crystal & symmetry & system & method & result & expt. \\
\hline
Au5Zn4Al & P4/mmm & (110)-oriented surface, 4.5 Å thick layer & DFT-r2SCAN & mean NN distance 2.666 Å; separation of the film's two opposite outermost atomic planes 2.586 Å; minimum distance between any two atoms 2.644 Å & - \\
Cs2ZnSnTe3Se & Cm & - & DFT-PBEsol & me* 0.42 m_0 & - \\
ilmenite-type ZnTiO3 & R-3 & Pb substituting for Ti, 1 in 8 & WC & theoretical largest gap near EF 2.441 eV; theoretical ε(lowest unoccupied) − ε(highest occupied) 2.441 eV & undoped ZnTiO3 (R-3): band gap = 3.06 eV \\
Ta5Mo2 & - & film, in (0001) orientation,, ~13 Å thick ({111} of the parent cubic lattice), outermost Ta replaced by Nb & vdW-DF-C09 & E_vac − EF 3.26 eV & - \\
Nb5V2CN6 & P3m1 & - & DFT-r2SCAN & E_f -1.17 eV atom⁻¹ & - \\
two-layer pseudowollastonite (monocalcium silicate) & - & In_Ca (site 2 of 2), site fraction 1/6 & r²SCAN0 & theoretical largest gap near EF 3.058 eV; theoretical ε(lowest unoccupied) − ε(highest occupied) 2.587 eV; total magnetic moment per cell 1 Bohr magnetons; largest local magnetic moment (spin contribution) 0.227 Bohr magnetons & - \\
Ti12NiAl3 & P4/mmm & neutral V_Ti (site 4 of 5), supercell of 32 atoms & HSEsol & near-Fermi-level density of states (DOS, window half-width ≈ 0.4 eV) 0.865 states/eV per atom & - \\
BaPdZnSb2 & P4/nmm & - & DFT-PBEsol & E_f -0.71 eV atom⁻¹ & - \\